Calculated properties

rev-vdW-DF2 on r2SCAN+rVV10 geometries run on hydrogenated amorphous silicon carbide (SiC:H) with 42% H (modelled as Si40C44H60), reaction Si-CH3 + H2S → Si-SH + CH4 of one molecule with one Si-CH3 bond, at one 1.85 Å bond picked for a low transition state, with the attacked Si bonded to 4 C, and the leaving C to 3 H and 1 Si at angles of 105°, 111° and 116° to the bond (remark: not checked against measurements; the glass is a bond-switching model) finished: E(pre-reaction complex) − E(empty glass) − E(free molecule) = 0.12 eV
r2SCAN+rVV10 run on non-crystalline InGaZnO4, reaction Zn-O + NH3 → Zn-NH2 + H-O of one molecule with one Zn-O bond, at a representative 2.01 Å Zn–O bond, attacked Zn coordinated by 4 O, leaving O by 2 Zn and 2 In at 107°, 118° and 127° to the bond (remark: not checked against measurements; a learned potential made the glass; other bonds change too; the search is unsure in glasses with a metal) finished: E(pre-reaction complex) − E(empty glass) − E(free molecule) = 2.27 eV